HSE06 on r2SCAN geometries predicts that an O atom (bonded to 2 Ga and 1 Zn; 3.60 Å from the defect) at an O vacancy (charge 0; the missing O was bonded to 2 Ga and 1 Zn; nearest metals Ga at 1.6 Å, Ga at 1.8 Å, Zn at 2.5 Å, Zn at 3.0 Å and Zn at 3.4 Å) in non-crystalline Ga-Zn oxide of metal composition Ga:Zn = 1:5 (remark: such values missed their lab check; a learned potential made the glass) has a quadrupole coupling C_Q of ¹⁷O of 5.42 MHz.
PBE0-D3(BJ)/SMD//B3LYP-D4 with no outer waters gives the aqueous conversion of [Cu(C4H2O4)(H2O)2]⁻ (T-shaped, singlet, ligand bound by 1 carboxyl O) to [Cu(C4H2O4)(H2O)]⁻ (T-shaped, singlet, ligand bound by 2 carboxyl O) (balanced by liquid water; ligand, in any protonation state: maleate) (remark: not checked against measurements) a standard Gibbs energy change at 25 °C of -5.8 kJ/mol.
PBEsol predicts that a C adatom on Rh(111) (remark: the same calculation in r2SCAN+rVV10 missed its lab check on barriers) has a hopping diffusion barrier in the easiest direction of 0.738 eV.
HSE06 gives Cr on B's site in cubic BAs (space group F-43m) (net spin 3 μB at charge 0 and 4 μB at charge -1) (remark: such values missed their lab check) a relaxation energy (charge 0, from the geometry of charge -1) of 0.17 eV, a Huang Rhys factor (charge 0, from the geometry of charge -1) of 11, an effective phonon energy (charge 0, along the 0/-1 configuration coordinate) of 15 meV, a relaxation energy (charge -1, from the geometry of charge 0) of 0.16 eV, a Huang Rhys factor (charge -1, from the geometry of charge 0) of 10 and an effective phonon energy (charge -1, along the 0/-1 configuration coordinate) of 16 meV.
r²SCAN gives an O vacancy near the interface of SiO2 on Si3N4 (model 2) (a-SiO2 side, 5.4 Å from interface 1, site with 2 Si nearest neighbors) (remark: one site in one model; a metastable level in HSE06; the carrier is trapped on other atoms nearby; its rebonding leaves an atom further out short of a bond; the same calculation in HSE06 missed its lab check) a transition level above valence band of amorphous Si3N4 (+2/+1) of 0.09 eV.
r²SCAN gives cubic BN (F-43m) with O at 6.25% of the N positions and a dopant density of 5.3 × 10²¹ /cm³ (periodic neutral impurities, r2SCAN lattice of the undoped host) (remark: not checked against measurements) a mean linear lattice strain if the cell were freed of 0.222 %, a linear lattice strain per dopant density of 0.42 Å³ and a calculated change in the band gap from the dopants' lattice strain alone of -0.009 eV.
r2SCAN+rVV10 predicts that the band of the Hf-O stretch of OH bonded to two Hf (one mode per cell) at the reacting site before the step O-H* + O-HfCl3* → (O)2HfCl2* + HCl (earlier: HfCl4 binds at O-H and loses Cl as HCl) on amorphous HfO2 with 6.7 OH/nm² (cell covering 1.2 square nanometres) (remark: one small patch, and a learned potential made the glass) has a mean length of the stretching bonds of 2.100 Å and a Cartesian force constant between the bond's two atoms (along the bond) of 8.5 eV/Å².
ωB97M-V//PBE0-D3(BJ) predicts that the gas-phase reaction GaH3(thf) → GaH3 + THF (thf: tetrahydrofuran) (remark: this method missed its lab check) has a Gibbs energy of reaction at 500 K and 1 bar of 0.0 kJ/mol and a Gibbs energy of reaction at 700 K and 1 bar of -28 kJ/mol.
RPBE//rev-vdW-DF2 gives the reaction BH3* + F* → BH2* + HF* on Ir(211) precovered with 12.8 F per nm² (1.09 nm² cell) (remark: the layer rearranges into a higher form than its reference, and a lower one may exist; it binds differently on the clean surface; the clean surface's value is doubtful) an energy of the transition state less that on the clean surface, both relative to the gas of 2.65 eV.
harmonic transition-state theory on optB88-vdW//rev-vdW-DF2 predicts that Si2H6* → SiH3SiH2* + H* on I-precovered, Si-terminated Mo3Si(110) (5.9 I/nm²) (1.35 nm² of surface per periodic cell) (remark: the same calculation in rev-vdW-DF2 missed its lab check on clean surfaces' barriers; getting through the layer probably has a higher barrier) has a log10 of the backward rate constant in s⁻¹ (300 °C, per site at unit coverages) of 10.8 and a log10 of the reaction probability per collision from the gas (300 °C, if the layer doesn't block it) of -6.7.
r2SCAN on r2SCAN+rVV10 geometries gives a Si atom (bonded to N and 3 C) of intact adsorbed SiMe3(NEt2) on bare (110)-oriented tungsten surface (areal coverage of 0.88 per square nanometer) a Bader charge of Si (ground state) of 2.83 e.
r2SCAN+rVV10 predicts that β-Si3N4(10-10) with 4.5 NH2 and 4.5 NH per nm², after adsorbing 0.8 HCl per nm² (1.32 nm² cell) has a highest occupied level of the slab's upper half (relative to vacuum) of -5.02 eV and a lowest unoccupied level of the slab's upper half (relative to vacuum) of -1.00 eV.
binary-encounter-Bethe (BEB) theory on G0W0 levels//ωB97X-D3(BJ) predicts that gaseous SiFClBr (name: bromochlorofluorosilyl radical) (remark: not checked against measurements) has a total electron-impact ionization cross section at 70 eV of 11.1 Å², a total electron-impact ionization cross section at 100 eV of 10.7 Å², a total electron-impact ionization cross section at 200 eV of 8.39 Å², a total electron-impact ionization cross section at 500 eV of 4.89 Å² and a total electron-impact ionization cross section at 1000 eV of 2.96 Å².
r2SCAN on HSE06 geometries gives a defect pair of W at the Hf position and Sc at the Hf position (W_Hf–Sc_Hf) in ordered Hf0.5Zr0.5O2 (space group Pc, monoclinic) (polar orthorhombic phase, Hf and Zr in alternate (001) planes, charge 0, spin 1/2, about C1 symmetry, nucleus: Zr with 7 O at 2.03 to 2.25 Å, 3.47 Å from the atom with the most spin) (remark: hardly checked against measurements for such a metal; the isotropic part is numerically unsure by about 3 MHz; the isotropic part lacks core polarization; in a test radical the isotropic part was over 25% off the all-electron value) an isotropic ⁹¹Zr hyperfine coupling a of -10.8 MHz.
r²SCAN predicts that interstitial hydrogen in amorphous indium silicon oxide (In:Si = 14:1) (site-averaged, O coordinated to 4 In) (remark: a learned potential made the glass; not checked against measurements) has an energy relative to the average O site (charge +1) of 0.07 eV.
PBEsol on rescaled r2SCAN geometries gives a substrate-free layer, 1.46 nm thick, parallel to the (110) plane of cubic OsSi (space group Pm-3m, cubic) (7 atomic layers thick, [1-10] transport direction, T = 300 K) (remark: not checked against measurements) a ballistic conductance per width of 7.76 G₀/nm, a ballistic conductance per cross-sectional area of 0.413 ×10¹⁵ S/m², a ratio to the bulk's ballistic conductance per area of 0.879 and a ratio to the bulk's conductivity (at the same constant relaxation time) of 0.441.